{"compound": "otherwise H-covered 4H-SiC(000-1)", "system": "reaction SiH3* → SiH3(g) (desorption of a radical) at a surface C atom, with an H-terminated C neighbour, 0.98 nm² supercell", "method": "RPBE//r2SCAN+rVV10", "remark": "not checked against measurements", "reaction energy for desorption [eV]": 3.29}
{"compound": "adsorbed CCHCHCC on Al/Sc-terminated Al3Sc(111)", "method": "rev-vdW-DF2", "net atoms-in-molecules (AIM) charge of the adsorbate [e]": -2.91, "work function shift on adsorption at 1 adsorbate per 1.16 nm² [eV]": -0.21, "top harmonic vibrational frequency of the adsorbed species [1/cm]": 3085}
{"compound": "InGaZnO4 in a low-density amorphous state at 4.75 g/cm³", "system": "O atom (bonded to 3 In and 1 Ga; 3.29 Å from the defect) at an O vacancy (charge +2; the missing O was bonded to 1 In, 1 Ga and 1 Zn; nearest metals Zn at 2.3 Å, In at 3.3 Å, Ga at 3.3 Å and In at 3.6 Å)", "method": "r2SCAN", "remark": "such values missed their lab check; a learned potential made the glass", "C_Q (e²qQ/h) of ¹⁷O [MHz]": -4.07, "EFG asymmetry parameter η": 0.28}
{"compound": "cubic AlPt", "space_group": "P213, cubic", "method": "RPBE + defect scattering theory", "remark": "not checked against measurements; only the initial slope, as a whole at.% may add far less; may not be converged with the cell's size; spin-orbit coupling would change it", "off-stoichiometry residual resistivity coefficient per at.% Pt excess, for Pt atoms occupying Al sites at low defect concentration [micro-ohm cm]": 68.2}